DFT results

compound  case  functional  remark  result
cation-codoped polar orthorhombic Hf0.5Zr0.5O2 containing Mg (6.25% of cation sites) and Nb (12.5% of cation sites)  zero stress, single Hf13Zr13Nb4Mg2O64 SQS, homogeneous polarization switching via the tetragonal phase  r2SCAN meta-GGA  not checked against measurements; the tetragonal structure is distorted  ferroelectric switching barrier 44.9 meV per formula unit; reaction energy of polarization switching, E_final − E_initial, without dopant rearrangement -9.7 meV per formula unit; half the switched polarization along c 50.0 μC cm⁻²
polar orthorhombic (Pca21) ZrO2 with Be on 3.12% of the cation sites and compensating vacancies on 1.56% of the O sites  (111) film at 0% biaxial strain, one quasi-random Zr31BeO63 cell, lowest unconstrained path found for polarization reversal in 32 formula units  DFT-LDA  not checked against measurements  ferroelectric switching barrier 16.1 meV per formula unit